Simulation summary

zinc blende indium bismuthide / PBEsol (remark: doubtful) / density of states within about 0.2 eV of the Fermi energy 0.101 states/eV per atom / energy relative to the P4/nmm phase 68.98 meV/atom
Ge$_{2}$Si$_{5}$C$_{5}$ (space group Cm, monoclinic), pressure: 12 GPa / LDA / density of states within about 0.4 eV of the Fermi energy 0.257 states/eV per atom